First-principles data

Crystal & Theory & Remark & Result \\
\hline
TbZn(100) grown on Ca₄P₂O(001) & r2SCAN+rVV10 & - & closest atomic contact across the interface 2.35 Å; interface dipole potential 1.54 eV \\
Al₅C₃N(0001)/ceria(111) heterostructure & r2SCAN+rVV10 with HSE06 band edges & - & E_v(Al₅C₃N) - E_v(CeO₂) 2.22 eV; E_c(Al₅C₃N) - E_c(CeO₂) 1.04 eV \\
VCoSi/gallium nitride (0001) interface & r2SCAN with HSE06 band edges & this method failed its lab check & Schottky barrier to the conduction band 0.27 eV; Schottky barrier to the valence band 2.88 eV \\
Fm-3m SrS(100) on Fdd2 Sr3P4(010) & r2SCAN+rVV10 with HSE06 band edges & - & E_v(SrS) - E_v(Sr₃P₄) -1.34 eV; E_c(SrS) - E_c(Sr₃P₄) 0.57 eV \\
lanthanum monotelluride (100) grown on AlGaAs₂(001) [zincblende (100)] & r2SCAN+rVV10 & this method failed a lab check: work of separation & interfacial work of separation 1.06 J/m2 \\
barium trisulfide (001) grown on GeAsSe(001) & r2SCAN+rVV10 & - & interfacial work of separation 0.20 J/m2; closest atomic contact across the interface 3.19 Å; interface dipole potential 0.07 eV \\
titanium trialuminide (101) grown on vanadium pentoxide (001) & r2SCAN+rVV10 & this method failed a lab check: work of separation & interfacial work of separation 3.54 J/m2 \\
LiAlSi(110)/copper gallium sulfide (110) heterostructure & r2SCAN+rVV10 with HSE06 band edges & - & E_v(LiAlSi) - E_v(CuGaS₂) 0.86 eV; E_c(LiAlSi) - E_c(CuGaS₂) -0.86 eV \\
chromium(110)–1L-PtSe₂ interface & r2SCAN+rVV10 with HSE06 band edges & the sheet didn't stay whole; this method failed a lab check: a barrier's change between two contacts, against spectra & Schottky barrier to the conduction band 1.268 eV; Schottky barrier to the valence band 0.473 eV \\
lead(110) on top of potassium lanthanum sulfide (101̄4) & r2SCAN+rVV10 with HSE06 band edges & this method failed a lab check: a barrier's change between two metals on one substrate & Schottky barrier to the conduction band 1.06 eV; Schottky barrier to the valence band 2.39 eV \\
LaMg(110) on top of lanthanum lutetium oxide (100) & r2SCAN+rVV10 with HSE06 band edges & this method failed a lab check: a barrier's change between two metals on one substrate & Schottky barrier to the conduction band 1.79 eV; Schottky barrier to the valence band 4.77 eV \\
lithium(110) grown on InGaP₂(100) [zincblende (110)] & r2SCAN+rVV10 & - & closest atomic contact across the interface 2.32 Å; interface dipole potential -0.77 eV \\